First-principles data

* Pd₅SnSe₂ in I4/mmm, #139, (001) plane strained biaxially by +3%, remaining dimensions unchanged: r²SCAN+D3(BJ) (remark: without LO-TO splitting) highest phonon wavenumber at q = 0 (without LO–TO splitting) 212 1/cm
* Nb₂OsNiSn₂ in I4̄2d, #122: PET-OMat-S (machine-learned potential) (remark: without LO-TO splitting) highest phonon wavenumber at q = 0 (without LO–TO splitting) 241 1/cm
* Rb2TeBr4 in I4/mmm, on the lattice of Rb2SeBr4: GGA-PBEsol (remark: without LO-TO splitting) highest phonon wavenumber at q = 0 (without LO–TO splitting) 166 1/cm
* Ga2AlAsTe3 in Cm: r²SCAN (remark: without LO-TO splitting) highest phonon wavenumber at q = 0 (without LO–TO splitting) 364 1/cm
* Na₂BaS₂ in I4/mmm, #139: WC (remark: without LO-TO splitting) highest phonon wavenumber at q = 0 (without LO–TO splitting) 253 1/cm
* WRu₃Co₂ in P6̄m2, #187: HSE (remark: doubtful; without LO-TO splitting) highest phonon wavenumber at q = 0 (without LO–TO splitting) 256 1/cm
* CdZn₄S₃Te₂ in R3m, #160, biaxial ε∥ = -0.75%, (112̄0) plane: GGA-PBEsol (remark: without LO-TO splitting) highest phonon wavenumber at q = 0 (without LO–TO splitting) 334 1/cm
* Cu₂GaAlSe₄ in I4̄, #82, at the lattice parameters of Cu₂GaAlS₄: r²SCAN (remark: without LO-TO splitting) highest phonon wavenumber at q = 0 (without LO–TO splitting) 431 1/cm
* Hf4RhIn in P4/mmm, -2.4% biaxial strain in the (001) plane: PET-OMAD-S (machine-learned potential) (remark: without LO-TO splitting) highest phonon wavenumber at q = 0 (without LO–TO splitting) 154 1/cm
* Pb₃SnO₆ in R3̄, #148, P = 3 GPa: PBEsol0 (remark: without LO-TO splitting) highest phonon wavenumber at q = 0 (without LO–TO splitting) 746 1/cm
* Cr₃Si in Pm3̄n, #223: GGA-PBEsol (remark: without LO-TO splitting) highest phonon wavenumber at q = 0 (without LO–TO splitting) 426 1/cm
* Sc2ZnO4 in R3m: MACE-MPA-0 (machine-learned potential) (remark: without LO-TO splitting) highest phonon wavenumber at q = 0 (without LO–TO splitting) 608 1/cm